crystal & system & method & remark & intrinsic activation energy of the surface step, from the adsorbed reactant [eV] & reverse barrier height, Eb,rev, from products at infinite separation on the surface [eV] & transition-state energy relative to that on the clean surface, both referenced to the gas phase [eV] \\
\hline
the reaction Rh(PF3)* → Rh* + PF3* on Al/Rh-terminated RhAl(110) precovered with 4.0 Al(CH3) per nm² & 1.01 nm² cell & r2SCAN+rVV10//rev-vdW-DF2 & the same calculation in rev-vdW-DF2 missed its lab check on clean surfaces' barriers & 1.01 & 1.32 & -1.25 \\